Relaxed structures from a DFT study of interstitial H near the interface of amorphous SiO2 on monolayer MoS2

They can include metastable forms and reference structures, such as a clean host or a free molecule. Learned potentials proposed many of the starting structures, and made any amorphous part.

A periodic cell (H9Mo16O86S32Si41, charge -1), relaxed in r2SCAN+rVV10:
184
Lattice="12.6898 0 0 0 10.9897 0 0 0 22.2049" pbc="T T T"
H 10.674 3.472 0.318
S 11.643 2.922 1.187
S 8.589 2.84 1.443
S 0.706 0.128 1.527
S 3.858 0.089 1.508
S 7.028 0.088 1.47
S 10.233 0.059 1.458
S 2.247 2.806 1.519
S 5.437 2.835 1.483
S 0.734 5.584 1.462
S 3.864 5.563 1.492
S 7.02 5.581 1.469
S 10.197 5.608 1.463
S 2.293 8.33 1.526
S 5.455 8.328 1.484
S 8.627 8.339 1.471
S 11.804 8.335 1.491
Mo 10.225 1.947 2.945
Mo 11.791 4.636 2.943
Mo 7.036 1.918 3.029
Mo 5.46 4.662 3.045
Mo 8.615 4.665 3.008
Mo 0.689 7.399 3.043
Mo 3.879 7.398 3.047
Mo 7.053 7.408 3.026
Mo 10.211 7.425 3.035
Mo 5.459 10.163 3.043
Mo 8.622 10.166 3.018
Mo 3.876 1.922 3.062
Mo 2.291 4.64 3.055
Mo 2.286 10.157 3.076
Mo 11.822 10.158 3.052
Mo 0.74 1.896 3.166
S 10.206 0.11 4.545
S 11.78 2.854 4.532
S 10.23 5.556 4.544
S 3.881 0.089 4.611
S 7.052 0.091 4.589
S 5.476 2.833 4.607
S 8.656 2.828 4.553
S 0.668 5.551 4.575
S 3.873 5.571 4.604
S 7.058 5.578 4.589
S 2.284 8.301 4.609
S 5.473 8.316 4.579
S 8.629 8.337 4.584
S 11.797 8.317 4.604
S 0.703 0.049 4.657
S 2.323 2.841 4.654
H 4.899 8.951 6.666
H 10.565 0.934 6.923
H 11.678 6.538 7.004
O 11.448 1.252 7.13
O 4.619 9.545 7.376
O 11.002 3.903 7.672
H 10.276 8.291 7.659
O 9.717 9.085 7.696
O 11.074 6.577 7.755
O 0.726 2.75 7.934
Si 11.792 2.536 8.024
O 7.227 9.812 7.987
Si 5.693 10.057 8.454
Si 10.877 5.212 8.626
Si 8.465 9.044 8.703
O 5.372 0.624 8.761
O 3.178 2.118 8.883
O 8.069 7.532 9.121
Si 1.623 2.312 9.219
O 9.391 5.269 9.261
Si 4.634 1.811 9.54
O 5.578 3.11 9.47
O 6.669 5.389 9.501
O 11.459 2.22 9.606
O 12.041 5.089 9.748
O 0.991 0.891 9.76
Si 8.093 6.087 9.8
O 5.565 9.243 9.847
O 8.786 9.809 10.093
Si 5.593 4.491 10.299
O 4.107 5.11 10.276
Si 12.196 1.033 10.43
O 1.38 3.435 10.386
O 1.692 6.03 10.44
O 11.249 10.713 10.416
Si 0.628 4.837 10.697
O 3.717 7.626 10.744
Si 9.743 10.673 11.025
O 9.164 1.209 11.121
O 4.46 1.549 11.132
Si 3.174 6.161 11.058
Si 4.577 8.924 11.061
O 3.525 10.133 11.293
O 8.168 6.053 11.423
O 5.924 4.349 11.89
O 12.483 1.438 11.98
O 10.616 5.96 11.99
Si 3.795 0.493 12.15
O 9.203 3.638 12.183
O 0.229 4.955 12.284
O 7.036 2.115 12.407
Si 8.661 2.119 12.364
Si 9.205 5.263 12.365
O 5.503 8.734 12.384
O 0.806 10.044 12.507
O 9.758 10.059 12.534
O 2.408 1.121 12.683
O 3.146 5.909 12.672
O 12.597 7.579 12.737
Si 0.877 0.641 12.876
Si 11.945 6.108 12.896
Si 6.123 3.273 13.073
O 4.814 0.071 13.343
Si 0.753 8.742 13.46
O 7.345 10.318 13.54
Si 5.823 9.806 13.563
O 9.123 1.311 13.714
O 4.722 2.77 13.727
O 2.268 8.19 13.704
Si 8.903 10.678 13.78
O 8.937 5.571 13.918
Si 2.828 6.701 14.048
O 6.96 3.866 14.34
O 0.46 0.85 14.415
O 11.476 5.98 14.445
O 1.662 5.988 14.949
O 4.205 6.795 14.908
O 0.105 9.249 14.873
O 5.568 9.085 14.973
Si 9.974 6.022 15.069
Si 4.135 2.839 15.244
O 9.42 10.064 15.164
O 2.872 3.812 15.251
O 9.396 7.455 15.536
Si 0.34 10.704 15.564
O 3.674 1.385 15.764
Si 6.84 3.667 15.946
Si 4.868 7.927 15.855
Si 1.874 4.798 16.036
O 5.263 3.447 16.244
O 10.004 4.964 16.289
Si 9.283 8.891 16.267
O 7.64 2.337 16.442
O 1.733 10.673 16.374
O 11.86 0.188 16.526
O 0.575 3.927 16.513
O 3.7 8.627 16.732
O 7.455 4.91 16.788
O 5.989 7.36 16.892
Si 2.748 0.797 16.953
O 7.882 9.121 17.063
O 10.542 8.933 17.256
O 2.527 5.407 17.397
Si 8.932 4.894 17.504
O 9.695 1.101 17.57
O 1.931 1.985 17.673
Si 8.445 2.066 17.836
Si 11.241 0.805 17.875
Si 0.685 3.01 17.877
O 3.68 0.021 18.012
Si 6.722 8.382 17.951
Si 3.893 9.407 18.146
O 12.039 2.176 18.228
O 9.029 3.51 18.331
O 9.268 6.147 18.435
O 0.025 8.481 18.646
O 5.47 9.248 18.556
Si 11.201 9.066 18.723
O 7.53 1.335 18.943
Si 2.169 5.226 18.984
O 11.321 10.666 19.045
H 6.626 1.613 19.103
O 1.06 4.025 19.08
O 2.752 8.822 19.126
O 7.489 7.793 19.239
O 1.521 6.563 19.597
Si 8.948 7.192 19.636
Si 1.325 8.169 19.584
O 3.55 4.843 19.728
O 10.181 8.268 19.712
H 3.602 4.916 20.686
O 8.735 6.447 21.035
O 0.888 8.765 21.008
H 9.474 6.214 21.611
H 1.49 8.707 21.765

A periodic cell (H9Mo16O86S32Si41, net moment 1 μB), relaxed in r2SCAN+rVV10:
184
Lattice="12.6898 0 0 0 10.9897 0 0 0 22.2049" pbc="T T T"
H 8.765 1.628 0.326
S 8.769 2.622 1.297
S 2.417 2.755 1.463
S 5.582 2.756 1.451
S 11.953 2.757 1.451
S 0.835 5.506 1.478
S 4.007 5.495 1.477
S 7.193 5.491 1.5
S 10.344 5.498 1.502
S 2.428 8.237 1.514
S 5.593 8.233 1.483
S 8.771 8.238 1.495
S 11.931 8.228 1.496
S 10.364 10.948 1.464
S 0.834 10.982 1.475
S 3.998 10.983 1.466
S 7.166 10.954 1.463
Mo 0.836 1.831 3.017
Mo 4.007 1.834 3.01
Mo 7.179 1.817 2.98
Mo 10.356 1.814 2.98
Mo 2.42 4.579 3.032
Mo 5.596 4.573 3.027
Mo 11.938 4.58 3.025
Mo 4.013 7.319 3.044
Mo 7.181 7.33 3.046
Mo 2.42 10.084 3.041
Mo 5.583 10.074 3.031
Mo 8.761 10.066 3.032
Mo 11.943 10.067 3.039
Mo 8.77 4.625 3.103
Mo 0.831 7.324 3.051
Mo 10.355 7.33 3.06
S 8.77 2.732 4.537
S 11.931 2.746 4.548
S 0.832 0.014 4.595
S 4.005 0.023 4.581
S 7.173 0.017 4.576
S 10.342 0.007 4.564
S 2.422 2.742 4.577
S 5.604 2.734 4.563
S 0.832 5.484 4.597
S 4.01 5.481 4.591
S 7.16 5.505 4.621
S 10.373 5.502 4.623
S 2.425 8.247 4.602
S 5.595 8.245 4.589
S 8.76 8.249 4.607
S 11.942 8.249 4.614
H 4.847 8.807 6.817
O 11.179 1.355 7.097
H 11.823 6.7 7.244
O 4.619 9.596 7.318
H 10.771 0.564 7.464
O 10.985 3.956 7.661
H 10.249 8.365 7.712
O 11.036 6.638 7.795
O 9.706 9.17 7.752
O 0.649 2.733 7.916
Si 11.707 2.556 8.034
O 7.199 9.858 8.004
Si 5.656 10.094 8.45
Si 10.836 5.248 8.638
O 5.303 0.654 8.733
Si 8.424 9.084 8.736
O 3.111 2.134 8.868
O 8.038 7.555 9.092
Si 1.556 2.322 9.21
O 9.337 5.29 9.232
O 5.514 3.141 9.447
Si 4.572 1.841 9.527
O 6.62 5.418 9.489
O 11.392 2.225 9.609
O 0.925 0.902 9.755
O 11.992 5.109 9.759
Si 8.046 6.112 9.789
O 5.508 9.254 9.822
O 8.726 9.814 10.145
Si 5.544 4.516 10.29
O 4.06 5.141 10.265
Si 12.141 1.051 10.447
O 1.314 3.447 10.372
O 1.643 6.043 10.437
O 11.19 10.732 10.409
Si 0.58 4.854 10.708
O 3.658 7.654 10.726
Si 4.524 8.947 11.048
O 9.119 1.228 11.135
O 4.411 1.575 11.117
Si 3.126 6.187 11.054
Si 9.696 10.692 11.055
O 3.48 10.163 11.275
O 8.129 6.081 11.408
O 5.879 4.368 11.877
O 12.432 1.459 11.99
O 10.572 5.979 11.992
Si 3.75 0.518 12.141
O 9.148 3.663 12.178
O 0.184 4.974 12.293
O 6.983 2.135 12.402
Si 8.607 2.145 12.372
Si 9.156 5.287 12.362
O 5.459 8.758 12.364
O 0.753 10.069 12.506
O 9.738 10.093 12.567
O 2.362 1.145 12.669
O 3.105 5.941 12.665
O 12.553 7.599 12.74
Si 0.835 0.663 12.882
Si 11.897 6.13 12.903
Si 6.068 3.294 13.066
O 4.769 0.089 13.332
Si 0.706 8.766 13.461
Si 5.784 9.826 13.545
O 7.305 10.341 13.517
O 9.067 1.345 13.726
O 4.663 2.79 13.709
O 2.225 8.222 13.699
Si 8.855 10.711 13.795
O 8.881 5.597 13.914
Si 2.78 6.732 14.041
O 6.901 3.884 14.337
O 0.432 0.873 14.423
O 11.419 6.008 14.45
O 1.606 6.019 14.93
O 4.155 6.823 14.908
O 0.059 9.273 14.875
O 5.546 9.097 14.956
Si 9.914 6.05 15.068
Si 4.07 2.858 15.225
O 2.815 3.842 15.231
O 9.347 10.101 15.189
O 9.329 7.483 15.532
Si 0.285 10.727 15.569
O 3.59 1.406 15.739
Si 4.827 7.956 15.844
Si 6.775 3.674 15.942
Si 1.815 4.825 16.015
O 5.199 3.45 16.232
O 9.943 5.004 16.298
Si 9.238 8.912 16.274
O 7.584 2.345 16.433
O 1.659 10.697 16.412
O 11.784 0.216 16.507
O 0.516 3.956 16.494
O 3.668 8.676 16.715
O 7.391 4.917 16.789
O 5.936 7.388 16.899
Si 2.685 0.834 16.95
O 7.852 9.138 17.108
O 10.514 8.939 17.246
O 2.466 5.442 17.374
Si 8.866 4.915 17.504
O 9.621 1.124 17.575
O 1.874 2.025 17.673
Si 8.376 2.103 17.838
Si 11.174 0.838 17.858
Si 0.621 3.044 17.861
O 3.64 0.068 18.002
Si 6.67 8.398 17.96
Si 3.851 9.455 18.127
O 11.976 2.206 18.211
O 8.98 3.535 18.336
O 9.177 6.163 18.455
O 5.435 9.307 18.546
O 12.662 8.515 18.691
Si 11.147 9.098 18.72
H 6.685 0.941 18.777
O 7.404 1.538 18.998
Si 2.114 5.251 18.958
O 11.258 10.699 19.034
O 0.992 4.064 19.064
O 2.717 8.859 19.112
O 7.408 7.806 19.272
O 1.493 6.594 19.592
Si 8.892 7.227 19.64
Si 1.298 8.198 19.582
O 3.499 4.854 19.693
O 10.106 8.315 19.703
H 3.529 4.862 20.653
O 0.919 8.785 21.037
O 8.859 6.538 21.094
H 8.072 6.058 21.369
H 1.598 8.754 21.722

A periodic cell (H9Mo16O86S32Si41, charge +1), relaxed in HSE06+D3(BJ):
184
Lattice="12.6898 0 0 0 10.9897 0 0 0 22.2049" pbc="T T T"
S 0.755 0.424 1.423
S 3.914 0.429 1.417
S 7.085 0.432 1.404
S 10.277 0.427 1.407
S 2.334 3.177 1.415
S 5.504 3.17 1.407
S 8.685 3.169 1.405
S 11.865 3.169 1.409
S 0.762 5.931 1.419
S 3.914 5.922 1.414
S 7.087 5.92 1.41
S 10.284 5.933 1.43
S 5.504 8.673 1.411
S 8.691 8.682 1.405
S 11.857 8.674 1.43
S 2.348 8.673 1.465
Mo 3.923 2.261 2.949
Mo 7.096 2.261 2.943
Mo 10.271 2.261 2.944
Mo 5.502 5.001 2.941
Mo 8.683 4.999 2.941
Mo 11.87 5.002 2.945
Mo 7.106 7.759 2.934
Mo 5.506 10.508 2.95
Mo 8.675 10.505 2.933
Mo 0.753 2.257 2.954
Mo 2.339 5.007 2.956
Mo 3.934 7.743 2.96
Mo 0.746 7.752 2.97
Mo 10.268 7.769 2.958
Mo 2.34 10.514 2.971
Mo 11.857 10.503 2.96
S 0.749 0.434 4.503
S 3.93 0.443 4.495
S 7.096 0.431 4.483
S 10.247 0.423 4.467
S 2.339 3.173 4.493
S 5.512 3.175 4.484
S 8.684 3.174 4.483
S 11.857 3.178 4.478
S 0.749 5.913 4.499
S 3.93 5.911 4.494
S 7.098 5.922 4.471
S 10.269 5.918 4.477
S 2.344 8.669 4.503
S 5.531 8.663 4.467
S 8.674 8.68 4.48
S 11.848 8.675 4.505
H 4.659 8.974 6.695
O 11.389 1.33 7.02
H 10.691 0.713 7.242
O 4.583 9.791 7.188
O 11.048 3.89 7.727
H 10.194 8.165 7.733
O 9.604 8.932 7.687
H 12.091 6.757 7.764
O 0.737 2.684 7.986
O 11.173 6.565 7.967
O 7.135 9.68 8.003
Si 11.8 2.496 8.053
Si 5.602 9.998 8.422
Si 10.896 5.15 8.74
Si 8.376 8.935 8.734
O 5.387 0.527 8.911
O 3.158 1.982 8.962
O 8.009 7.44 9.214
Si 1.602 2.184 9.276
O 9.379 5.21 9.273
O 5.525 3.033 9.541
Si 4.611 1.722 9.644
O 11.425 2.069 9.588
O 6.68 5.259 9.576
O 5.286 8.974 9.626
O 0.945 0.752 9.742
O 12.019 4.931 9.876
Si 8.082 5.987 9.87
O 8.72 9.755 10.078
O 4.132 5.089 10.346
Si 12.163 0.892 10.431
Si 5.582 4.401 10.384
O 11.193 10.591 10.403
O 1.341 3.263 10.475
O 1.669 5.85 10.513
Si 0.611 4.668 10.811
O 3.554 7.557 10.927
Si 4.493 8.83 11.005
Si 9.694 10.571 11.032
O 9.137 1.108 11.159
O 4.439 1.493 11.236
Si 3.131 6.044 11.155
O 3.519 10.09 11.257
O 8.18 5.929 11.486
O 12.46 1.263 11.983
O 5.894 4.232 11.974
O 10.611 5.83 12.079
Si 3.768 0.39 12.198
O 9.208 3.514 12.241
O 5.576 8.724 12.212
Si 8.656 2.004 12.418
O 0.212 4.803 12.391
Si 9.202 5.131 12.433
O 7.036 2.019 12.494
O 9.713 9.928 12.527
O 0.807 9.887 12.564
O 2.372 0.985 12.73
O 3.096 5.733 12.752
O 12.585 7.432 12.818
Si 0.848 0.489 12.904
Si 11.933 5.968 12.986
Si 6.104 3.16 13.154
O 4.762 10.897 13.387
Si 0.746 8.596 13.525
Si 5.825 9.677 13.498
O 7.324 10.235 13.562
O 9.137 1.175 13.746
O 4.719 2.632 13.818
O 2.245 8.024 13.791
Si 8.887 10.551 13.784
O 8.924 5.415 13.99
Si 2.781 6.529 14.119
O 0.414 0.712 14.436
O 6.921 3.76 14.433
O 11.451 5.856 14.532
O 5.605 8.825 14.841
O 0.098 9.117 14.931
O 1.618 5.824 15.022
O 4.16 6.608 14.978
Si 9.948 5.88 15.135
O 9.395 9.903 15.162
Si 4.124 2.697 15.325
O 2.877 3.683 15.352
O 9.338 7.298 15.61
Si 0.305 10.582 15.593
O 3.64 1.251 15.84
Si 4.872 7.781 15.813
Si 6.821 3.501 16.022
Si 1.838 4.642 16.106
O 5.257 3.263 16.347
Si 9.261 8.757 16.273
O 9.988 4.853 16.385
O 1.672 10.578 16.446
O 11.8 0.041 16.542
O 7.657 2.175 16.474
O 0.55 3.752 16.57
O 3.761 8.579 16.674
O 7.439 4.724 16.907
O 5.979 7.236 16.891
Si 2.71 0.673 17.021
O 7.878 9.004 17.114
O 10.502 8.765 17.293
O 2.453 5.265 17.477
Si 8.924 4.683 17.577
O 9.647 0.891 17.663
O 1.922 1.855 17.782
Si 11.212 0.644 17.905
Si 8.416 1.891 17.885
Si 0.649 2.853 17.938
Si 6.692 8.256 17.935
Si 3.89 9.276 18.125
O 3.646 10.872 18.073
O 12.007 2.007 18.268
O 9.052 3.305 18.394
O 9.244 5.873 18.624
O 5.473 9.132 18.57
O 0.014 8.271 18.656
Si 11.227 8.911 18.716
H 6.709 0.735 18.792
O 7.397 1.36 19.019
O 0.993 3.872 19.149
Si 2.111 5.061 19.061
O 2.766 8.606 19.066
O 11.34 10.491 19.067
O 7.469 7.641 19.245
Si 8.947 7.112 19.558
Si 1.341 8.004 19.575
H 3.936 3.929 19.67
O 1.512 6.407 19.695
O 10.191 8.105 19.736
O 3.444 4.714 19.907
O 0.937 8.697 20.968
O 8.764 6.47 21.148
H 7.912 6.331 21.631
H 1.603 8.765 21.66
H 9.511 6.312 21.799

A periodic cell (H9Mo16O86S32Si41, net moment 1 μB), relaxed in HSE06+D3(BJ):
184
Lattice="12.6898 0 0 0 10.9897 0 0 0 22.2049" pbc="T T T"
H 10.955 3.349 0.394
S 11.805 2.855 1.357
S 7.143 0.04 1.536
S 10.33 0.015 1.514
S 5.566 2.788 1.548
S 8.71 2.788 1.522
S 0.839 5.549 1.523
S 3.99 5.529 1.549
S 7.148 5.53 1.541
S 10.315 5.56 1.521
S 5.571 8.283 1.548
S 8.739 8.291 1.534
S 11.913 8.281 1.537
S 0.829 0.048 1.566
S 3.981 0.044 1.562
S 2.4 2.778 1.565
S 2.418 8.285 1.577
Mo 10.316 1.871 3.02
Mo 11.91 4.636 3.019
Mo 3.998 1.878 3.096
Mo 7.157 1.871 3.076
Mo 2.401 4.62 3.08
Mo 5.574 4.615 3.086
Mo 8.746 4.617 3.064
Mo 0.81 7.363 3.076
Mo 3.995 7.354 3.09
Mo 7.168 7.365 3.071
Mo 10.324 7.371 3.067
Mo 2.405 10.11 3.106
Mo 5.572 10.117 3.087
Mo 8.738 10.113 3.062
Mo 11.915 10.112 3.068
Mo 0.875 1.839 3.155
S 11.915 2.799 4.534
S 3.992 0.05 4.627
S 7.166 0.042 4.614
S 10.32 0.046 4.571
S 5.59 2.788 4.63
S 8.765 2.779 4.596
S 0.792 5.526 4.597
S 3.987 5.526 4.625
S 7.173 5.532 4.612
S 10.34 5.526 4.586
S 2.399 8.265 4.627
S 5.588 8.272 4.605
S 8.745 8.285 4.606
S 11.909 8.279 4.609
S 0.809 0.006 4.657
S 2.433 2.801 4.657
H 4.89 8.832 6.751
O 11.121 1.403 7.08
H 11.835 6.714 7.223
O 4.596 9.541 7.328
H 10.792 0.576 7.437
O 10.98 3.981 7.665
H 10.199 8.309 7.697
O 9.661 9.115 7.731
O 11.048 6.656 7.77
O 0.628 2.735 7.895
Si 11.688 2.575 8.021
O 7.17 9.848 7.99
Si 5.629 10.092 8.432
Si 10.84 5.28 8.625
O 5.267 0.654 8.682
Si 8.392 9.076 8.726
O 3.09 2.146 8.854
O 7.987 7.565 9.134
Si 1.535 2.333 9.186
O 9.344 5.335 9.218
O 5.499 3.121 9.45
Si 4.548 1.829 9.502
O 6.634 5.38 9.49
O 11.386 2.232 9.595
O 0.91 0.913 9.734
O 11.997 5.153 9.744
Si 8.039 6.11 9.795
O 5.491 9.299 9.828
O 8.719 9.844 10.105
O 1.292 3.462 10.341
Si 5.544 4.495 10.287
O 4.07 5.132 10.263
Si 12.134 1.062 10.434
O 1.662 6.047 10.427
O 11.177 10.75 10.407
Si 0.58 4.875 10.687
O 3.696 7.636 10.72
Si 3.142 6.181 11.046
Si 4.528 8.944 11.05
Si 9.678 10.703 11.037
O 9.105 1.236 11.134
O 4.387 1.528 11.083
O 3.454 10.123 11.301
O 8.125 6.055 11.411
O 5.869 4.349 11.874
O 12.439 1.457 11.974
O 10.562 5.971 11.992
Si 3.735 0.494 12.129
O 9.159 3.655 12.201
O 0.182 4.993 12.269
O 6.993 2.145 12.435
Si 8.613 2.142 12.383
Si 9.155 5.277 12.37
O 5.478 8.767 12.353
O 0.742 10.062 12.508
O 9.702 10.082 12.538
O 2.356 1.127 12.666
O 3.11 5.94 12.656
O 12.517 7.607 12.747
Si 0.828 0.655 12.871
Si 11.887 6.128 12.894
Si 6.071 3.303 13.079
O 4.766 0.089 13.314
Si 0.689 8.761 13.458
Si 5.778 9.832 13.539
O 7.296 10.345 13.544
O 9.081 1.326 13.721
O 4.678 2.786 13.728
O 2.195 8.196 13.694
Si 8.852 10.698 13.784
O 8.885 5.596 13.918
Si 2.77 6.717 14.031
O 6.885 3.921 14.344
O 0.414 0.872 14.406
O 11.42 5.985 14.441
O 1.609 5.983 14.915
O 4.137 6.827 14.9
O 5.512 9.103 14.942
O 0.063 9.276 14.875
Si 9.922 6.042 15.067
Si 4.091 2.85 15.24
O 2.834 3.825 15.249
O 9.362 10.079 15.167
O 9.352 7.477 15.529
Si 0.287 10.731 15.555
O 3.621 1.403 15.762
Si 4.811 7.958 15.83
Si 6.787 3.686 15.943
Si 1.814 4.802 16.007
O 5.217 3.442 16.251
O 9.943 5.01 16.306
Si 9.25 8.904 16.263
O 7.617 2.363 16.402
O 1.667 10.712 16.384
O 11.795 0.208 16.506
O 0.524 3.921 16.483
O 3.661 8.666 16.718
O 7.395 4.917 16.808
Si 2.695 0.824 16.95
O 5.931 7.39 16.871
O 7.855 9.128 17.081
O 10.513 8.934 17.25
O 2.445 5.426 17.367
Si 8.873 4.911 17.514
O 9.629 1.12 17.561
O 1.894 2.015 17.683
Si 8.389 2.102 17.813
Si 11.177 0.825 17.852
Si 0.63 3.023 17.854
Si 6.671 8.393 17.93
O 3.63 0.049 18.007
Si 3.849 9.439 18.128
O 11.99 2.184 18.208
O 8.986 3.523 18.33
O 9.186 6.135 18.49
O 5.441 9.301 18.524
O 12.659 8.515 18.726
Si 11.145 9.089 18.725
H 6.811 0.806 18.769
O 7.384 1.551 18.95
Si 2.105 5.242 18.956
O 11.249 10.691 19.027
O 0.998 4.043 19.055
O 2.718 8.847 19.112
O 7.409 7.796 19.236
H 3.957 4.139 19.557
O 1.498 6.585 19.575
Si 8.882 7.224 19.644
Si 1.306 8.186 19.599
O 10.098 8.307 19.697
O 3.445 4.911 19.795
O 8.818 6.568 21.108
O 0.957 8.746 21.064
H 8.011 6.144 21.404
H 1.622 8.667 21.755

A periodic cell (H9Mo16O86S32Si41, charge -1), relaxed in HSE06+D3(BJ):
184
Lattice="12.6898 0 0 0 10.9897 0 0 0 22.2049" pbc="T T T"
H 8.751 1.645 0.284
S 8.745 2.748 1.135
S 0.801 0.203 1.412
S 3.975 0.206 1.398
S 7.144 0.163 1.394
S 10.337 0.157 1.405
S 2.389 2.97 1.403
S 5.565 2.981 1.393
S 11.923 2.987 1.402
S 0.8 5.718 1.431
S 3.987 5.704 1.419
S 5.576 8.43 1.423
S 8.751 8.425 1.448
S 11.898 8.43 1.448
S 7.21 5.667 1.482
S 10.293 5.68 1.504
S 2.398 8.449 1.459
Mo 0.806 2.038 2.936
Mo 3.986 2.045 2.923
Mo 7.181 2.026 2.877
Mo 10.304 2.027 2.878
Mo 5.556 10.282 2.943
Mo 8.73 10.265 2.948
Mo 2.395 4.796 2.954
Mo 5.57 4.797 2.963
Mo 11.923 4.799 2.978
Mo 0.805 7.537 2.981
Mo 3.985 7.528 2.962
Mo 7.157 7.534 2.983
Mo 10.334 7.543 3.008
Mo 2.394 10.3 2.954
Mo 11.922 10.274 2.965
Mo 8.74 4.835 3.13
S 10.304 0.224 4.45
S 0.812 0.227 4.492
S 3.981 0.24 4.471
S 7.147 0.231 4.461
S 5.587 2.941 4.454
S 8.742 2.913 4.463
S 11.898 2.943 4.452
S 2.399 2.951 4.47
S 0.824 5.7 4.511
S 3.977 5.697 4.496
S 2.403 8.466 4.499
S 5.563 8.459 4.481
S 8.73 8.466 4.518
S 11.926 8.47 4.528
S 7.102 5.73 4.559
S 10.384 5.726 4.569
H 4.952 9.139 6.486
H 10.549 1.032 6.731
H 10.99 6.317 6.772
O 11.405 1.235 7.111
O 4.662 9.752 7.172
O 10.939 3.844 7.708
O 11.022 6.487 7.726
H 10.244 8.218 7.758
O 9.66 8.99 7.754
Si 11.754 2.489 8.033
O 0.688 2.701 7.952
O 7.189 9.772 8.054
Si 5.634 10.047 8.409
Si 10.812 5.162 8.646
Si 8.415 8.987 8.764
O 5.348 0.578 8.88
O 3.134 2.069 8.944
Si 1.573 2.266 9.243
O 8.009 7.484 9.204
O 9.333 5.208 9.308
O 5.512 3.082 9.537
Si 4.586 1.776 9.613
O 11.428 2.151 9.61
O 6.623 5.334 9.57
O 5.314 9.064 9.649
O 0.952 0.839 9.771
O 11.979 5.081 9.765
Si 8.045 6.031 9.859
O 8.745 9.761 10.144
Si 12.163 0.974 10.445
O 1.3 3.391 10.399
Si 5.542 4.454 10.375
O 4.074 5.104 10.353
O 11.206 10.665 10.442
O 1.642 5.972 10.478
Si 0.559 4.797 10.712
O 3.605 7.592 10.921
Si 4.51 8.888 11.011
Si 3.101 6.105 11.143
Si 9.706 10.631 11.059
O 9.123 1.164 11.163
O 4.413 1.534 11.206
O 3.505 10.122 11.279
O 8.119 5.988 11.479
O 12.461 1.363 11.995
O 5.865 4.295 11.965
O 10.558 5.935 12.036
Si 3.759 0.443 12.189
O 9.188 3.591 12.227
O 5.586 8.79 12.225
O 0.156 4.908 12.297
Si 8.639 2.079 12.408
Si 9.166 5.211 12.414
O 7.018 2.089 12.473
O 0.786 9.974 12.559
O 9.737 10.02 12.568
O 2.371 1.048 12.733
O 3.038 5.804 12.743
O 12.544 7.53 12.793
Si 0.841 0.572 12.907
Si 11.891 6.061 12.928
Si 6.089 3.226 13.147
O 4.766 10.974 13.375
Si 0.711 8.68 13.517
Si 5.831 9.756 13.5
O 7.327 10.322 13.551
O 9.119 1.273 13.749
O 4.703 2.705 13.812
O 2.206 8.098 13.78
Si 8.886 10.645 13.806
O 8.903 5.504 13.969
Si 2.76 6.61 14.115
O 0.407 0.797 14.436
O 6.921 3.819 14.415
O 11.436 5.914 14.477
O 5.608 8.914 14.845
O 4.159 6.704 14.934
O 0.067 9.207 14.921
O 1.62 5.91 15.048
Si 9.941 5.966 15.108
O 9.376 10.012 15.187
Si 4.119 2.779 15.327
O 2.867 3.763 15.351
O 9.368 7.405 15.556
Si 0.295 10.668 15.596
O 3.64 1.333 15.843
Si 4.871 7.859 15.806
Si 6.821 3.593 16.016
Si 1.849 4.726 16.133
O 5.254 3.363 16.325
O 9.98 4.934 16.345
Si 9.259 8.837 16.282
O 1.68 10.646 16.415
O 7.639 2.266 16.487
O 11.812 0.158 16.55
O 0.558 3.846 16.598
O 3.741 8.648 16.648
O 7.44 4.829 16.862
O 5.965 7.301 16.875
Si 2.706 0.743 17.017
O 7.859 9.059 17.087
O 10.517 8.88 17.267
O 2.483 5.341 17.497
O 9.653 1.025 17.644
Si 8.921 4.828 17.562
O 1.901 1.914 17.768
Si 11.207 0.742 17.918
Si 8.424 2.021 17.896
Si 6.694 8.303 17.945
Si 0.655 2.935 17.963
Si 3.875 9.332 18.11
O 3.631 10.93 18.062
O 12.007 2.102 18.292
O 9.05 3.443 18.374
O 9.234 6.062 18.518
O 5.454 9.191 18.539
O 12.673 8.39 18.671
Si 11.171 8.995 18.737
H 6.745 0.859 18.863
O 2.739 8.657 19.028
O 7.441 1.487 19.054
Si 2.118 5.157 19.08
O 11.307 10.588 19.067
O 1.022 3.948 19.168
O 7.442 7.713 19.243
Si 1.306 8.096 19.578
O 1.453 6.492 19.679
Si 8.909 7.143 19.676
O 10.127 8.226 19.713
O 3.494 4.799 19.838
H 3.54 4.873 20.793
O 0.963 8.803 20.973
O 8.848 6.487 21.126
H 8.042 6.152 21.528
H 1.586 8.74 21.708
